formula, symmetry, case, theory, substitution energy [eV]
Cs3H5Mn, "I4/mcm, tetragonal", "K_{Cs} (8-fold site), 1 of 12 replaced", HSE06 hybrid DFT, 0.09
GaRhRuZr, "F-43m, cubic", "W_{Zr}, 1 of 8 replaced", MACE-MPA-0 (machine-learned potential), 1.66